CdZnS2 (P3m1, #156) by LDA => calculated smallest direct gap 1.136 eV
HfRh4In2Si (P4/mmm, #123), -2% equibiaxial strain in (001) by r²SCAN => density of states within about 0.2 eV of the Fermi level 0.397 states/eV per atom, mean in-plane stress, positive in tension -4.367 GPa
Tl2PdF3Br (Amm2, #38), applied [001]–[100] shear of +4.5% by vdW-DF-cx => energy relative to the unstrained cell 1.273 meV/atom, shear stress 0.422 GPa
TaW3Co8 (P-4m2, #115) by PBEsol => density of states within about 0.4 eV of the Fermi level 1.534 states/eV per atom, spin polarisation near the Fermi level -5.85 %, largest spin moment on one atom 0.207 μB
Ag3CuS2 (I41/a), -1.6% biaxial strain in the (001) plane by r²SCAN => onset of strong absorption (10 per μm) 2.058 eV, reflectance at 589 nm 34.86 %, refractive index at 589 nm 3.799, refractive index at 193 nm 1.809, extinction coefficient at 193 nm 1.695
Ru8GaGe2 (Immm) by PET-OMat-S (machine-learned potential) => volume 14 Å³ per atom
WCo5 (Cmmm) by PBEsol => net moment 0.6 μB per atom
BaCuPS4 (I-4, #82) by PBEsol => shear modulus (Hill average) 10.95 GPa, Young's modulus (Hill average) 29.80 GPa, elastic constant C11 68.61 GPa, elastic constant C12 27.13 GPa, elastic constant C13 31.01 GPa
L21 ZrCo2Ga, -1% equibiaxial strain in (001) by PBEsol+DMFT => largest lasting moment of a d shell in the paramagnet 0.381 μB, largest instantaneous moment of a d shell 1.437 μB, mass enhancement of the quasiparticles 1.715
Ba6Re2N6O (R-3, #148) by PBEsol => energy of formation -1.0 eV per atom
Zr6WPd (I4/mmm, #139) by PBEsol => elastic constant C33 145.5 GPa, elastic constant C44 50.04 GPa, Poisson's ratio (Hill average) 0.337, longitudinal speed of sound in a polycrystal 4.522 km/s, transverse speed of sound in a polycrystal 2.242 km/s, elastic Debye temperature 275.7 K
Mn2InGa (P4/mmm, #123) by PBEsol => orbital moment of the most magnetic element 0.018 μB
L12 TiPd3 (Pm-3m), -1.2% biaxial strain in the (111) plane by optB88-vdW (remark: doubtful: the average over energy may be far from the value at the Fermi level itself, and can even change the other way) => density of states within about 0.2 eV of the Fermi level 0.594 states/eV per atom, mean Fermi velocity 2.111 10⁵ m/s
MgBeGe2P4 (I-4, #82), same cell size and shape as MgBeSi2P4 by r²SCAN => elastic constant C33 143.3 GPa, elastic constant C44 63.74 GPa, Poisson's ratio (Hill average) 0.289, longitudinal speed of sound in a polycrystal 6.970 km/s, transverse speed of sound in a polycrystal 3.796 km/s, elastic Debye temperature 474.7 K
LiNbRhGa (F-43m, #216) by HSE06 => bulk modulus 171 GPa
LaTlSeTe (R3m) by AM05 => bulk modulus 33 GPa